[PET-OMAD-S (machine-learned potential)] NaYBi6 (P4/mmm) (remark: without LO-TO splitting): top optical phonon = 136 cm⁻¹
[DFT-r2SCAN] anatase IrO₂: energy of formation = -0.6 eV per atom [expt.: IrO2 (P42/mnm): formation enthalpy -241.5 kJ/mol (298 K)]
[SevenNet-0 (machine-learned potential)] ZnIn₆GeN₈ (P3m1): energy of formation = 0.0 eV per atom
[DFT-HSE06] Ga₃Al₂As₄Bi (R3m) (remark: doubtful: the step to a band edge, which was taken from another method's bands, may not hold here): calculated band gap = 0.0 eV